Simulation summary

At the r2SCAN+D4 level, As4Se2S [R-3m, No. 166] shows an equilibrium crystal shape (ECS) elongation of 1, a flatness of the Wulff construction of 2.81, a relative area of the most exposed facet family in the Wulff construction of 54 % and a formation energy E_f of 5 nm NPs of -0.009 eV per atom.

According to r2SCAN+rVV10, AuInTe2 [I-42m, No. 121] has an equilibrium crystal shape (ECS) elongation of 1, a flatness of the Wulff construction of 2.07, a relative area of the most exposed facet family in the Wulff construction of 41 %, a weighted surface energy of the Wulff shape of 0.33 J/m2, a formation energy E_f of 5 nm NPs of -0.176 eV per atom and a Wulff shape sphericity Ψ of 0.84.

According to r2SCAN+rVV10, SrMnSb2 [P4/nmm, No. 129] has an equilibrium crystal shape (ECS) elongation of 1, a flatness of the Wulff construction of 1.07, a weighted surface energy of the Wulff shape of 0.67 J/m2, a formation energy E_f of 5 nm NPs of -0.603 eV per atom and a relative area of the {001} form in the equilibrium morphology of 0.0 %.

At the DFT-r2SCAN level, Sc3Ge [P42/n] shows an equilibrium crystal shape (ECS) elongation of 1, a flatness of the Wulff construction of 1, a relative area of the most exposed facet family in the Wulff construction of 27 %, a weighted surface energy of the Wulff shape of 1.306 J/m2, a formation energy E_f of 5 nm NPs of -0.349 eV per atom and a Wulff shape sphericity Ψ of 0.96.